aluminum nitride, Sc(Al)–Ti(Al) pair, charge -1, spin 1, about Cs symmetry, nucleus: Al with 4 N at 1.84 to 1.90 Å, 3.18 Å from the atom with the most spin, mean of 2 alike by PBEsol on HSE06 geometries → quadrupole coupling constant C_Q(²⁷Al) -3.33 MHz, spin-up minus spin-down electron count in the atom's Voronoi cell 0.010 electrons
α-Al2O3 (space group R-3c), Zr on Al's site next to Zr on Al's site, charge -1, spin 1/2, about Ci symmetry, nucleus: Al with 6 O at 1.82 to 1.99 Å, 3.24 Å from the atom with the most spin, mean of 2 alike by HSE06 hybrid DFT → quadrupole coupling constant C_Q(²⁷Al) -4.27 MHz, EFG asymmetry parameter η 0.45, spin-up minus spin-down electron count in the atom's Voronoi cell 0.005 electrons, s-orbital spin population in the atom's PAW sphere 0.002 electrons, integrated d spin density inside the atomic PAW sphere 0.001 electrons
HfSiO4 (space group I41/amd), Al on Si's site next to B on Si's site, charge -1, spin 1/2, about Cs symmetry, nucleus: Al with 4 O at 1.72 to 1.73 Å, part of the defect, 3.2 Å from the atom with the most spin by PBEsol on HSE06 geometries → quadrupole coupling constant C_Q(²⁷Al) -9.14 MHz, spin-up minus spin-down electron count in the atom's Voronoi cell -0.001 electrons
wurtzite GaN (space group P63mc), Al on Ga's site next to Fe on Ga's site, charge 0, spin 5/2, about C1 symmetry, nucleus: Al with 4 N at 1.89 to 1.91 Å, part of the defect, 3.18 Å from the atom with the most spin by r²SCAN on HSE06 geometries → quadrupole coupling constant C_Q(²⁷Al) 0.81 MHz, spin-up minus spin-down electron count in the atom's Voronoi cell 0.011 electrons
zirconium orthosilicate (space group I4_1/amd), Al(Si)–F(O) pair, charge -1, spin 1/2, about Cs symmetry, nucleus: Al with 3 O at 1.70 to 1.71 Å and 1 F at 1.74 Å, part of the defect, 3.86 Å from the atom with the most spin by r²SCAN on HSE06 geometries (remark: the sign means little, as η is near 1) → quadrupole coupling constant C_Q(²⁷Al) 14.3 MHz
HZO (space group Pc), Al(Hf)–Al(Hf) pair, polar orthorhombic phase, Hf and Zr in alternate (001) planes, charge -1, spin 1/2, about C1 symmetry, nucleus: Al with 5 O at 1.86 to 2.21 Å, part of the defect, 2.75 Å from the atom with the most spin by HSE06 hybrid DFT (remark: this charge is never the stable one) → quadrupole coupling constant C_Q(²⁷Al) 6.79 MHz, EFG asymmetry parameter η 0.26, spin-up minus spin-down electron count in the atom's Voronoi cell -0.001 electrons, s-orbital spin population in the atom's PAW sphere -0.001 electrons, p-orbital spin population in the atom's PAW sphere -0.001 electrons
hafnium dioxide (space group Pca2_1), Al(Hf)–Sc(Hf) pair, charge -1, spin 1/2, about C1 symmetry, nucleus: Al with 6 O at 1.91 to 2.03 Å, part of the defect, 1.91 Å from the atom with the most spin by PBEsol on HSE06 geometries (remark: this charge is never the stable one; the electron may be partly the host's own) → quadrupole coupling constant C_Q(²⁷Al) -4.58 MHz, spin-up minus spin-down electron count in the atom's Voronoi cell -0.007 electrons